{"formula": "CuGa2PtY", "sg": "No. 129", "case": "Au_Pt, 1/6 substitution", "xc": "DFT-PBEsol", "remark": "doubtful: it relaxed to a cell whose proportions differ from the given one's by over 8%", "substitution energy [eV]": 0.72}
{"formula": "rhombohedral Bi2Se3", "sg": "No. 166", "case": "Pt_Bi, 1/14 substitution", "xc": "r2SCAN+rVV10", "substitution energy [eV]": 1.55}
{"formula": "CoFeP4", "sg": "No. 10", "case": "Sb_P (next to 2 Co, 1 Fe and 1 P), 1/16 substitution", "xc": "DFT-PBEsol", "substitution energy [eV]": 1.45}
{"formula": "Al2In3P3Sb2", "sg": "No. 8", "case": "Ge_P (site 3 of 3), 1/9 substitution", "xc": "DFT-r2SCAN", "substitution energy [eV]": 1.53}
{"formula": "Al4NiPtRu2", "sg": "No. 123", "case": "Cu_Ni, 1/4 substitution", "xc": "DFT-HSE06", "remark": "doubtful: it includes the strain energy of another functional's geometry", "substitution energy [eV]": 0.76}
{"formula": "FeNi5P", "sg": "P4/mmm", "case": "Mn substituting for Fe, 1 in 4", "xc": "r2SCAN+rVV10", "remark": "doubtful: it includes the strain energy of another functional's geometry", "substitution energy [eV]": -0.49}
{"formula": "CN5NbZr5", "sg": "No. 123", "case": "Ta_Nb, 1/4 substitution", "xc": "DFT-PBEsol", "substitution energy [eV]": 0.21}
{"formula": "Zr2Zn3Ga3", "sg": "Pmmm", "case": "Tl substituting for Ga (next to 2 Ga, 6 Zn and 4 Zr), 1 in 12", "xc": "r2SCAN+SOC", "remark": "doubtful: it includes the strain energy of another functional's geometry", "substitution energy [eV]": 1.15}